LiO3V in Cm, #8 | RPA@r2SCAN | E_f: -2.34 eV per atom
Br3CsSr in Pnma, #62 | HSE06 | E_f: -2.24 eV per atom
CsNaO3Sn2 in C2, #5 | PBEsol | E_f: -1.40 eV per atom
MnTaGaC in P-3m1 | SCAN (remark: doubtful: it includes the strain energy of another functional's geometry) | E_f: -0.34 eV per atom
BaCu2Si in R-3m, #166 | LDA | E_f: -0.30 eV per atom
PoSn in F-43m, #216 | PBEsol+SOC | E_f: 0.19 eV per atom
BaCoOS in P21/m, #11 | r2SCAN | E_f: -1.83 eV per atom
EuGe2-type CaSi2 | TPSS | E_f: -0.40 eV per atom [experiment: CaSi2 (R-3m): formation enthalpy = -151.04 kJ/mol]